formula & symmetry & system & functional & remark & migration energy E_m along [001] excluding zero-point energy [eV] & energy barrier for [001] diffusion with zero-point vibrational energy from r2SCAN [eV] \\
\hline
Ta4N5 & I4/m & F migration by the interstitial mechanism, on the way F takes a site of N and pushes that atom out & PBEsol on rescaled r2SCAN geometries & not checked against measurements; one hop wasn't confirmed by a DFT saddle, so a barrier may be higher & 3.14 & 3.13 \\